Simulation summary

When a pair of neutral B and Si atoms in vacuum (b = 0 trajectory on the lowest electronic state found, as a function of relative translational energy) is calculated with scalar-relativistic CCSD(T) (remark: not checked against measurements; less sure, as one determinant describes the pair poorly), the distance of closest approach (at 1 eV) is 1.423 Å and the distance of closest approach (at 3 eV) is 1.346 Å.